With PBEsol, we obtain for Ge11Sn (space group P3m1) a heat of formation of 0.0 eV per atom.

Calculations on TaSbO5 (space group P2/m) with PBE (remark: doubtful: it includes the strain energy of another functional's geometry) yield a heat of formation of -1.8 eV per atom.

With PBEsol, we obtain for CoPt3Si4 (space group Pm) (+0.5% biaxial strain in the (001) plane) an electronic density of states near the Fermi level (within about 0.2 eV) of 0.264 states/eV per atom, a strain energy E_s of 0.728 meV per atom and a half-trace of the in-plane stress tensor (compression negative) of 1.669 GPa.

Calculations on Ca6AuIn (space group C2/m) with PET-OMAD-S (machine-learned potential) yield a heat of formation of -0.3 eV per atom.

Calculations on a nanosheet of GeBiInTe4 (+2.4% uniaxial strain along a shortest lattice vector, other dimensions held) with PW91 (remark: doubtful) yield an electron work function of 5.0 eV.

Calculations on GdNb6PbSn4 (space group R-3m) with PBE+U yield a max. atomic spin moment m_s of 6.920 μB.

Calculations on mullite-type Bi2Ga2Al2O9 with MACE-MPA-0 (machine-learned potential) yield a volume of 13 A^3/atom.

With LDA, we obtain for InGa7N8 (space group P3m1) a lattice constant a of 3.194 Å, a c lattice constant of 20.94 Å, a D_calc of 6.417 g cm⁻³ and a ⟨d_NN⟩ of 1.939 Å.

With rigid-ion Morse (force field), we obtain for Ba4ZrTiSn2O12 (space group I4/mmm) (+2% biaxial strain in the (100) plane) a volume of 14 A^3/atom.

With PBE, we obtain for VW4C5 (space group P-6m2) an electronic density of states near the Fermi level (within about 0.2 eV) of 0.316 states/eV per atom.

With MS2, we obtain for Pt6Li6Zn2SnGe (space group Fmm2) (remark: doubtful: it includes the strain energy of another functional's geometry) a heat of formation of -0.4 eV per atom.

With PBE, we obtain for Mg2GeZnO4 (space group R3m) a heat of formation of -1.8 eV per atom.